First-principles data

Compound  Space group  System  Functional  Result
rhombohedral CsYSTe  R3m  -  PET-OMat-S (machine-learned potential)  arithmetic mean of the Voigt and Reuss shear moduli 19.69 GPa; Young's modulus E in the Hill approximation 49.20 GPa; C11 59.78 GPa; C12 17.51 GPa; C13 19.01 GPa; C33 64.20 GPa
monoclinic Li2HgSnSSe3  Cm  -  LDA  electron band mass 0.13 m₀
trigonal Al2BAs3  P3m1  uniaxial strain ε = -0.5% along [0001]  HSEsol  calculated lowest direct bandgap 1.168 eV
rhombohedral AuCuCl6  R-3  -  rev-vdW-DF2  lowest Γ-point phonon frequency excluding acoustic modes (imaginary reported as negative) 67.76 cm-1
stannite Ag2ZnSnTe4  -  -  r2SCAN  lowest Γ-point phonon frequency excluding acoustic modes (imaginary reported as negative) 33.84 cm-1; κl,avg (300 K) 1.885 W/m·K; κL perpendicular to c at 300 K 2.030 W/m·K; lattice thermal conductivity in the c direction at 300 K 1.593 W/m·K; average κL at 300 K (isotopically pure) 1.896 W/m·K
monoclinic In5N2AsSb2  Cm  -  HSE06  E_f 0.07 eV/atom
Hf2Ti2SSe7  P3m1  +2% biaxial strain in the (0001) plane  optB86b-vdW  DOS within ~0.4 eV of EF 0.319 states/eV per atom; strain energy 6.897 meV per atom; mean in-plane stress (negative in compression) 2.451 GPa
NaAgIn2Se3Te  P1  -  r2SCAN  cell volume per atom 30.7 Å³ per atom